Relaxed structures from a DFT study of the recoil ejection of Al from the surface of initially bare Al(111), then modified (added O: 1.2 per nm²)

They can include metastable forms, forms that only their symmetry keeps from distorting, and reference structures, such as a clean host or a free molecule. Many lattices were held, and may come from another functional. Learned potentials proposed many of the starting structures, and made any amorphous part.

A slab (60 Al and 1 O atoms), relaxed in r2SCAN with the first 24 atoms held:
61
Lattice="9.7696 0 0 -4.8848 8.4608 0 0 0 24.1" pbc="T T F"
Al 3.256 0 2
Al 8.141 0 2
Al 0.814 1.41 2
Al 5.699 1.41 2
Al -1.628 2.82 2
Al 3.256 2.82 2
Al 0.814 4.23 2
Al 5.699 4.23 2
Al -1.628 5.641 2
Al 3.256 5.641 2
Al -4.071 7.051 2
Al 0.814 7.051 2
Al 1.628 0 4.303
Al 6.513 0 4.303
Al -0.814 1.41 4.303
Al 4.071 1.41 4.303
Al 1.628 2.82 4.303
Al 6.513 2.82 4.303
Al -0.814 4.23 4.303
Al 4.071 4.23 4.303
Al -3.256 5.641 4.303
Al 1.628 5.641 4.303
Al -0.814 7.051 4.303
Al 4.071 7.051 4.303
Al 2.426 1.406 6.684
Al 7.325 1.394 6.662
Al 0.003 2.804 6.684
Al 4.867 2.815 6.663
Al 2.437 4.221 6.652
Al 7.321 4.216 6.655
Al 0.003 5.623 6.663
Al 4.88 5.634 6.671
Al -2.456 7.041 6.662
Al 2.438 7.043 6.671
Al -0.01 8.448 6.655
Al 4.881 8.455 6.681
Al 0.81 1.403 9.037
Al 5.7 1.391 9.02
Al 3.252 2.802 9.042
Al 8.127 2.81 9.02
Al 0.8 4.218 9.042
Al 5.691 4.215 9.018
Al -1.646 5.633 9.02
Al 0.805 7.036 9.019
Al 5.697 7.036 9.032
Al -1.63 8.443 9.02
Al 3.244 8.452 9.032
Al 3.254 5.638 9.055
Al 4.102 1.367 11.338
Al -0.867 4.236 11.338
Al 1.647 0.011 11.391
Al 6.529 0.004 11.392
Al -0.814 1.432 11.391
Al 1.604 2.779 11.435
Al 6.499 2.817 11.384
Al 4.122 4.255 11.43
Al -3.262 5.655 11.392
Al 1.624 5.698 11.431
Al -0.81 7.038 11.384
Al 4.101 7.103 11.357
O 2.444 4.234 12.186
